Calculated properties

formula	space group	theory	result
LiAlO₂	I4̄2d, no. 122	r2SCAN meta-GGA	net magnetic moment 0.00 μB per atom
Ag₂Au₂In(113̄) surface	C2/c, no. 15	r2SCAN meta-GGA	surface energy 0.87 J/m²